Crystal & Symmetry & System & Theory & Remark & Result \\
\hline
hydroxylated monoclinic HfO2(-111), with 2.3 terminal OH and 2.3 bridging OH per nm² & - & surface Hf atom (bonded to 6 O, and to Cl of the adsorbate; 1.8 Å below the adsorbate-free surface's top heavy atom) beside the adsorbed product of the step O-H* + VOCl3 → O-VOCl2* + HCl, coverage 0.76 per nm² & r2SCAN ΔSCF on r2SCAN+rVV10 geometries & its lab check passed, but had no case like this; the product may have lower forms; less sure for a transition metal in a compound & XPS chemical shift of Hf 4f7/2 from the substrate component 0.09 eV; initial-state contribution to the Hf 4f7/2 core-level shift relative to the substrate peak 0.06 eV; Hf 4f7/2 XPS shift due to final-state effects, measured from the substrate's own peak 0.03 eV \\
NH$_{2}$/NH-terminated β-Si$_{3}$N$_{4}$(10$\bar{1}$0) (4.5 NH$_{2}$ nm⁻², 4.5 NH nm⁻²) & - & band of the Hf-Cl stretch of Cl bonded to Hf (mixed with the wag of NH2 bonded to Si; the higher in wavenumber of 2 such; 2 modes per cell) at the reacting site after the step N-H* + HfCl4 → N-HfCl3* + HCl, computational cell 1.3 nm² in area & PBEsol & the product may have lower forms & mean length of the bonds involved in the stretch 2.317 Å \\
the reaction HCOOH* → HCO* + OH* on Mo(321) precovered with 1.8 acac per nm² & - & 1.67 nm² cell, acac: acetylacetonate & r2SCAN+rVV10//rev-vdW-DF2 & the same calculation in rev-vdW-DF2 missed its lab check on clean surfaces' barriers; the layer has a lower arrangement that the search missed & barrier height from the adsorbed reactant to the transition state 0.31 eV; activation energy of the reverse reaction from the separately adsorbed products 2.29 eV \\
bilayer of a-HfO$_{2}$ on top of a-InGaZnO$_{4}$ & - & Ga atom (bonded to 4 O at 1.82 to 1.92 Å; 3.4 Å from the defect's centre; 4.1 Å into the amorphous InGaZnO4 from the interface) at an O vacancy (charge +2; 2.4 Å into the amorphous InGaZnO4 from the interface) in a stack & r2SCAN ΔSCF on HSE06 geometries & atoms' shifts narrowly missed their lab check; one small model of the interface; includes a wider rearrangement of the stack; atoms move off their sites & ΔE$_{B}$(Ga 2p) referenced to the average line position inside the a-InGaZnO$_{4}$ layer without the defect 0.52 eV \\
monoclinic ZrO$_{2}$ & - & $\mathrm{Sc_{Zr}}$–$\mathrm{Ta_{Zr}}$ center, charge +1, spin 1/2, about C1 symmetry, nucleus: Ta with 7 O at 1.94 to 2.22 Å, part of the defect, 4.83 Å from the atom with the most spin & PBEsol on HSE06 geometries & transition-metal guests' couplings missed their lab check; the PAW potential made test molecules' isotropic parts too large; the isotropic part lacks core polarization & A$_{iso}$(¹⁸¹Ta) -1.41 MHz \\
gaseous ZnCl(hfac) & - & name: chloro(hexafluoroacetylacetonato)zinc & G0W0@ωB97X-D3(BJ)//ωB97X-D3(BJ) & not checked against measurements & binding energy of occupied level 32 counted down from the HOMO, degenerate levels counted once 38.8 eV \\
clean (110) surface of tungsten & - & surface W atom (bonded to 10 W, and to 2 C and Ru of the adsorbate; 0.1 Å above the adsorbate-free surface's top heavy atom) beside intact adsorbed Ru(EtCp)2, areal coverage of 0.88 per square nanometer & r2SCAN+rVV10 & partly dissociated, with a bond stretched by over 18% & bond length between surface W and adsorbate Ru 2.52 Å \\
monoclinic Ga$_{2}$O$_{3}$ & - & $\mathrm{W_{Ga}}$ defect, charge +1, spin 1, on the Ga site with 6 O at a mean 2.00 Å, about C1 symmetry, nucleus: Ga with 4 O at 1.82 to 1.86 Å, 3.41 Å from the atom with the most spin & r2SCAN on HSE06 geometries & the isotropic part lacks core polarization; in a test radical the isotropic part was over 25% off the all-electron value & Fermi contact term for ⁶⁹Ga 46.7 MHz; ⁶⁹Ga anisotropic hyperfine parameter b (A∥ = a + 2b) 1.74 MHz \\
gaseous MoS2 & - & name: molybdenum disulfide & G0W0@ωB97X-D3(BJ)//ωB97X-D3(BJ) & not checked against measurements & binding energy of occupied level 1 counted down from the HOMO, degenerate levels counted once 8.2 eV; binding energy of occupied level 2 counted down from the HOMO, degenerate levels counted once 8.9 eV; binding energy of occupied level 3 counted down from the HOMO, degenerate levels counted once 9.3 eV; binding energy of occupied level 4 counted down from the HOMO, degenerate levels counted once 10.0 eV; binding energy of occupied level 5 counted down from the HOMO, degenerate levels counted once 10.6 eV; binding energy of occupied level 6 counted down from the HOMO, degenerate levels counted once 10.7 eV \\
zinc blende AlAs & No. 216 & $\mathrm{Be_{Al}}$–$\mathrm{Be_{Al}}$ center, ground-state structure at each charge state q & HSE06 & not checked against measurements & ε(0/-1) − E$_{VBM}$ at ΔV/V = -1.5% (hydrostatic) 0.270 eV; ε(0/-1) − E$_{VBM}$ at ΔV/V = +1.5% (hydrostatic) 0.374 eV; (0/-1) transition level above the valence band maximum under -2% biaxial (001) in-plane strain, for the lowest-energy orientation 0.312 eV; ε(0/-1) − E$_{VBM}$ for the lowest-energy orientation under [110] uniaxial stress at -1% strain 0.297 eV; ε(0/-1) − E$_{VBM}$ for the lowest-energy orientation under [110] uniaxial stress at +1% strain 0.358 eV \\
Ga+Gd co-substituted AlN in the zinc blende structure (cation site fractions: Ga 4.17%, Gd 4.17%) & - & 0 GPa, Al$_{44}$Ga$_{2}$Gd$_{2}$N$_{48}$ quasirandom supercell, single configuration & LDA & not checked against measurements & relative energy with respect to the wurtzite phase 46.1 meV per formula unit \\
SiH$_{3}$CH$_{3}$* → SiH$_{2}$CH$_{3}$* + H* on Ni/Si-terminated NiSi(111) with 0.6 iPr-dad per nm² & - & 1.54 nm² cell, iPr-dad: 1,4-diisopropyl-1,4-diazabutadiene & RPBE//rev-vdW-DF2 & the saddle is mainly another motion than the bond's breaking; the clean surface's cell may differ in width; it binds differently on the clean surface & TS energy shift, covered minus clean surface, gas-referenced 0.05 eV \\
diamond cubic Si & - & $\mathrm{C_{Si}}$–$\mathrm{Fe_{i}}$ center, overall spin moment 3 μB when the defect charge is +1, 2 μB when it is 0, metastable arrangement when it is 0 & r2SCAN & the pair isn't bound at some charges; this method missed its lab check & (0/+1) level relative to the valence band maximum 0.48 eV; donor ionization energy (0/+1) 0.30 eV \\
wurtzite GaN & - & $\mathrm{B_{Ga}}$–$\mathrm{Mg_{Ga}}$ center, charge 0, spin 1/2, about C1 symmetry, nucleus: Ga with 4 N at 1.92 to 1.94 Å, 1.93 Å from the atom with the most spin & r2SCAN on HSE06 geometries & - & ⁶⁹Ga quadrupole coupling constant 10.5 MHz; integrated spin magnetization in the atom's Voronoi volume -0.006 electrons \\
o-Hf$_{0.5}$Zr$_{0.5}$O$_{2}$ layer with TiN(111) contacts on both sides and a surplus of 5.6 O atoms per nm² & - & N atom (bonded to 3 Ti at 1.93 to 2.00 Å and 1 Hf at 2.08 Å; 2.3 Å from the defect's centre; 0.7 Å outside the electrode's outer plane that the polarization points towards) at interstitial F (1.6 Å into the electrode from the electrode's outer plane that the polarization points towards) in a stack & LAK ΔSCF on r2SCAN geometries & atoms' shifts narrowly missed their lab check; one small model of the interface; the oxide has a head-to-head domain wall; includes a wider rearrangement of the stack; atoms move off their sites; the defect has rebonded away from its first site & ΔE$_{B}$(N 1s) relative to the same atom in the defect-free system -1.67 eV \\
cubic CaF$_{2}$ & No. 225 & $\mathrm{Sn_{i}}$ defect, at the energy minimum of the migration path & PBEsol & depends on the cell's size; a rival form or path lies close; not checked against measurements & Ω$_{rel}$ for q = +2 with E$_{F}$ at the valence-band maximum 30.2 Å^3; Ω$_{rel}$ for q = +2 with E$_{F}$ at the conduction-band minimum 51.8 Å^3 \\
Zn at the Σ5 (310)[001] symmetric tilt grain boundary of Ir (fcc) & - & sitting substitutionally on Ir positions, solute excess counted as 1.07 solute atoms per nm² & r2SCAN & - & d$_{min}$(Zn-Ir) 2.73 Å; Bader charge of the Zn solute 0.69 e; extra boundary-normal displacement of the grains compared with the clean boundary (positive = expansion) 0.00 Å \\
4H-SiC & P63mc & As on Si's site next to vanadium (V, which isn't a vacancy) on Si's site, 4H polytype, charge 0, spin 1, on the hexagonal site of Si and the quasi-cubic site of Si, about Cs symmetry, nucleus: V with 4 C at 2.01 to 2.07 Å, part of the defect and with the most spin & PBEsol on HSE06 geometries & transition-metal guests' couplings missed their lab check; the orbital term is left out, and may be large & A$_{iso}$(⁵¹V) -62.4 MHz; A$_{dip}$(⁵¹V) (A$_{∥}$ = A$_{iso}$ + 2A_dip) 14.3 MHz \\
C$_{2}$H$_{6}$ on unpassivated GaAs(110) & - & adsorbed without dissociation, 0.74/nm² & ωB97M-V//r2SCAN+rVV10 & the same calculation in r2SCAN+rVV10 missed its lab check & electronic adsorption energy ΔE$_{ads}$, exothermic negative -0.32 eV \\
α-cristobalite SiO$_{2}$(101) surface with 2.4 OSi(CH3)3 and 2.4 OH groups per nm² & - & F atom (in F3S; bonded to S; F-S 1.73 Å; one of 2 alike) of reacted SF4 (split into CH3F3S (with CH3 from the slab, with no bond to the surface) and F (on Si)), areal coverage of 0.61 per square nanometer & PBEsol ΔSCF on r2SCAN+rVV10 geometries & its lab check passed, but had no case like this; one of several forms of this termination; other products may be lower & F 1s core-level binding energy (CLBE, from the surface's pre-adsorption vacuum level, aligned to one measured peak) 690.01 eV \\
rock salt Zn0.67Mg0.33O with Ca on 8.33% of the cation sites & - & stress-free, one quasi-random Zn28Mg16Ca4O48 cell & PBEsol & not checked against measurements & unit-cell edge length a 4.294 Å \\
bare TiN(100) & - & ordered monolayer of the sulfonic acid C10H5F17O3S (R-SO3H → RSO3* + ½ H2, R = 1H,1H,2H,2H-perfluorodecyl), 3.2 molecules per nm², 2 per cell & rev-vdW-DF2 & this kind of calculation missed its lab check; such changes were mostly too negative & work-function modification Δϕ due to the coating 2.14 eV \\
transition state of the gas-phase protolysis TiCpCl3 + N2H4 → Ti(NH2NH)Cl3 + CpH & - & along the singlet reaction coordinate & ωB97X-D3(BJ) & - & Ti···C separation in the bond undergoing cleavage 2.61 Å; Ti–C Mayer BO (bond being broken) 0.49; H···N separation in the bond undergoing cleavage 1.38 Å; H–N Mayer BO (bond being broken) 0.33; forming Ti–N bond length 1.99 Å; Ti–N Mayer bond order (forming bond) 1.26 \\
amorphous InGaZnO4 of low density (4.75 g/cm³) & - & Zn atom (bonded to 4 O; 3.49 Å from the defect) at an O vacancy holding one H (charge -1; as H on metal; the missing O was bonded to 3 In; nearest metals In at 1.7 Å, In at 1.7 Å, In at 2.2 Å, Zn at 3.1 Å and Zn at 3.3 Å) & LAK on r2SCAN geometries & such values missed their lab check; a learned potential made the glass; it may ionize in a larger cell; metals trap two of the electrons, and in HSE06 such forms are almost never as stable as charge +1 & ⁶⁷Zn NQCC (C_Q) -41.0 MHz \\